Calculated properties

According to r2SCAN+rVV10, initially bare wurtzite ZnO(10-10), after replacing 3.0 O per nm² by 2 Cl each (1.34 nm² cell) (remark: a rebuilt layer, which a real surface needn't reach) has an avg. Bader partial charge prior to modification, surface Zn binding 1 added Cl of 1.27 e, a post-modification mean Bader charge of surface Zn bound to 1 added Cl of 1.27 e, an initial mean bond distance to back-bonded O neighbours, intact bonds, for surface Zn that takes up 1 added Cl of 1.936 Å and an average length of the unbroken Zn–O back bonds after surface modification, for surface Zn atoms with 1 added Cl attached of 1.949 Å.
At the HISS level, interstitial O in a non-crystalline In-Ga-Zn mixed oxide (In:Ga:Zn = 1:1:4 by moles of metal) (at a site where it rests at charge 0 as a peroxide ion, with O bonded to Zn at 2.03 Å, Zn at 2.10 Å, Zn at 2.11 Å, and O bonded to Zn at 1.96 Å, In at 2.26 Å) (remark: a learned potential made the glass; not checked against measurements, and a related check on crystals missed; one site in one model) shows a (0/2-) level's depth below the conduction band minimum of 1.13 eV and a (0/2-) level relative to the valence band maximum of 2.14 eV.
According to HSE06 (partly with r2SCAN force constants) + T-matrix and Boltzmann transport, Mn on In's site in zinc-blende InP (F-43m) (charge -1, 5 unpaired electrons, no free-carrier scattering, 1e20 defects/cm³) (remark: the same calculation in r2SCAN missed its lab check on dopants that give free carriers; the defect's scattering is probably a little low; leaves out scattering by the defect's spin or reorientation; the change in the bonds probably reaches beyond the atoms calculated) has a relative decrease in lattice thermal conductivity κL at 300 K of 44 % and an excess thermal resistivity at 300 K of 11 m K/kW.
According to ωB97M-V without VV10//ωB97X-D3(BJ), gaseous La(vinyl)Cl2 (name: dichloro(vinyl)lanthanum) has a permanent dipole moment (PDM) of 4.14 D.
At the DFT-LDA level, few-layer WS2 (N = 4, stacking order AbA BcB AbA BcB) (bottom-up stacking notation, uppercase anions, clamped-ion calculation with symmetric dual-gate doping and 300 K carriers) (remark: not checked against measurements) shows a fraction of the added charge held by layer 1 from the bottom with the stack doped to 0.3×10¹³ electrons per cm² of 0.18, a fraction of the added charge held by layer 2 from the bottom with the stack doped to 0.3×10¹³ electrons per cm² of 0.28, a fraction of the added charge held by layer 3 from the bottom with the stack doped to 0.3×10¹³ electrons per cm² of 0.40, a fraction of the added charge held by layer 4 from the bottom with the stack doped to 0.3×10¹³ electrons per cm² of 0.14, a fraction of the added charge held by layer 1 from the bottom with the stack doped to 1×10¹³ electrons per cm² of 0.20 and a fraction of the added charge held by layer 2 from the bottom with the stack doped to 1×10¹³ electrons per cm² of 0.27.
According to B3LYP-D4/C-PCM with no outer waters, aqueous CH2N4 (singlet, protonated at ring N; ligand, in any protonation state: tetrazolate) has a highest harmonic frequency of 3568 cm⁻¹.
According to rev-vdW-DF2, the conversion of adsorbed CH3OH and adsorbed fluorine into adsorbed CH3O and adsorbed HF on Ru(0001) (remark: this method missed its lab check; a lower minimum lies just before the saddle) has an activation energy relative to the separately adsorbed reactants of 0.19 eV.
At the PBEsol on r2SCAN+rVV10 geometries level, TiO2 (anatase, 8 f.u.) with 2 of the Ti sites occupied by Er and 1 of the O sites vacant (relaxed to zero stress, lowest-energy configuration sampled, SG P1, axes as in ideal anatase, a ≤ b) (remark: not checked against measurements; the anatase cell is probably only metastable; the anatase cell is partly reconstructed) shows a ⟨Z*aa⟩ of Ti of 5.08 e, an average Z*bb(Ti) of 4.90 e, a site-averaged BEC of Ti along c of 5.08 e, a ⟨Z*aa⟩ of Er of 4.26 e, an average Z*bb(Er) of 3.83 e and a site-averaged BEC of Er along c of 4.35 e.
At the GGA-PBEsol level, a single Cu adatom at a B-type step on Cu(111) with Zn in every other edge site (remark: the same calculation in r2SCAN+rVV10 missed its lab check on metal adatoms; the added element's arrangement is assumed) shows an adatom adsorption energy at the lower step edge, referenced to the isolated atom (negative if bound) of -3.762 eV.
At the r²SCAN level, an In atom (bonded to 5 O; 3.78 Å from the defect) at an O vacancy holding one H (charge +1; as H on metal; the missing O was bonded to 3 In and 1 Zn; nearest metals Zn at 1.9 Å, In at 2.2 Å, In at 2.6 Å, In at 2.7 Å and Zn at 2.7 Å) in amorphous oxide of In and Zn in the atomic ratio 1:1 (remark: not checked against measurements; a learned potential made the glass; without the cell's charged background, about 0.2 eV higher per unit of positive charge; with the core hole its sign may differ) shows an In 1s binding energy shift in the initial-state approximation, relative to the In mean in the pristine film of 0.41 eV and an initial-state In 1s core-level binding energy shift relative to the same atom in the defect-free structure of 0.03 eV.
At the GGA-PBEsol level, layered hexagonal AlN (layers constrained to be planar) with 8.33% of the cations replaced by B atoms that fill adjacent basal planes one after another (no external stress, supercell composition Al44B4N48) (remark: the same calculation in HSE06 missed its lab check) shows a calculated E_gap (counting any defect levels) of 2.84 eV.
At the GGA-PBEsol level, wurtzite GaN with Gd on 16.7% of the cation sites ((0001) film at -1% biaxial strain, one quasi-random Ga40Gd8N48 cell) (remark: not checked against measurements) shows a √(C33^D/ρ) of 6.65 km s⁻¹.
According to r²SCAN, one added water molecule (whole or as two hydroxyls) in amorphous Ga-Zn oxide (Ga:Zn = 1:5) (mean over sites beside voids, Fermi level at the conduction band minimum, against water vapour) (remark: a learned potential made the glass; not checked against measurements, and a related check on crystals missed; without dispersion) has a formation energy (charge 0, as two hydroxyls) of -1.57 eV and a formation energy (charge 0, as a whole molecule) of -0.88 eV.
At the LC-ωPBE-D3(BJ)/SMD//B3LYP-D4 level, the aqueous reaction with reactants HF and SiF3(NHSiH3) and products SiF4 and SiH3(NH2) (solutes in molecular (undissociated) form, 1 M in pure water, implicit solvation only) (remark: checked against only a few measurements; the continuum hydrates HF too weakly) shows a ΔG of reaction (25 °C) of -36.0 kJ mol⁻¹.
According to HSE, a vanadium substitutional on Sn in rutile tin(IV) oxide (P4_2/mnm) (remark: less sure for a partly filled d or f shell; the host's gap may be too narrow; this method missed its lab check) has a (1+/0) level relative to the valence band maximum of 1.07 eV, a (1+/0) level's depth below the conduction band minimum of 1.79 eV, a (0/1-) level relative to the valence band maximum of 2.72 eV and a (0/1-) level's depth below the conduction band minimum of 0.14 eV.
According to LAK on r2SCAN geometries, an O atom (neighbours Ga at 2.00 Å (which has 5 O), Zn at 2.15 Å (5 O), In at 2.16 Å (4 O), In at 2.44 Å (6 O); 3.36 Å from the defect) at an O vacancy (charge +1; the missing O was bonded to 3 In and 1 Zn; nearest metals In at 2.0 Å, Zn at 2.1 Å, In at 2.2 Å, In at 2.6 Å and Zn at 3.6 Å) in amorphous In-Ga-Zn oxide (In:Ga:Zn = 2:1:2) (remark: not checked against measurements; a learned potential made the glass; this form is never the stable one in HSE06) has a ¹⁷O Fermi contact term of -32.2 MHz, a principal ¹⁷O HFCC (smallest in magnitude) of -24.0 MHz, an intermediate-magnitude principal component of the oxygen-17 hyperfine interaction of -24.2 MHz and a ¹⁷O hyperfine tensor eigenvalue of greatest magnitude of -48.5 MHz.